{"compound": "(0 0 1) tetragonal In4SnTe5 surface", "space_group": "I4/mmm, tetragonal", "system": "15.5 Å film", "method": "DFT (r2SCAN)", "density of states within about 0.2 eV of the Fermi level [states/eV per atom]": 0.420}
{"compound": "ZrCoPt2", "system": "(100) film, about 8 Å thick ({110} on the underlying tetragonal axes), with Ir for the outermost Co", "method": "DFT (r2SCAN)", "net magnetic moment [μB/atom]": 0.27}
{"compound": "La2PoH4", "space_group": "R-3m", "system": "Bi substituting for Po, 1 in 4", "method": "hybrid DFT (HSE06)", "theoretical widest gap near the Fermi level [eV]": 1.264, "theoretical gap between filled and empty levels [eV]": 0.000}
{"compound": "rhombohedral Ge2Bi2S2Te3", "space_group": "R3m, rhombohedral", "system": "neutral missing tellurium atom (next to 3 Ge), 36-atom cell, from the pure elements", "method": "vdW-DF2", "remark": "doubtful: it includes the strain energy of another functional's geometry", "formation energy [eV]": 1.37}